a-InGaZnO4 model prepared by cooling at 3 K/ps, In atom (bonded to 6 O at 2.07 to 2.29 Å), defect-free, quenched sample 3 by DFT (r2SCAN) (remark: such values missed their lab check, which had only other elements; a learned potential made the glass) -> ¹¹⁵In NMR quadrupolar coupling parameter C_Q 200 MHz, EFG tensor asymmetry 0.32